First-principles data

crystal, space group, system, functional, remark, result
α-aluminum oxide, No. 167, substitutional C on the O site paired with a Cu interstitial defect, PBE0, a level of C_O–Cu_i may be missing, metastable E(+2/+1) - E_VBM 2.78 eV
monoclinic HfO2, P21/c, Al on Hf's site next to Ca on Hf's site, r²SCAN, -, metastable E(−2/−3) - E_VBM 1.12 eV
monoclinic zirconium dioxide, -, substitutional Al on the Zr site paired with substitutional C on the O site, r²SCAN, -, metastable E(+4/+3) - E_VBM 0.50 eV; metastable E(+1/0) - E_VBM 3.07 eV; metastable E(0/−1) - E_VBM 2.95 eV; metastable E(−1/−2) - E_VBM 2.60 eV; metastable E(−2/−3) - E_VBM 2.68 eV
anatase TiO2, I41/amd, Ti vacancy, r²SCAN, the host may rearrange around v_Ti(0), metastable E(0/−1) - E_VBM 1.36 eV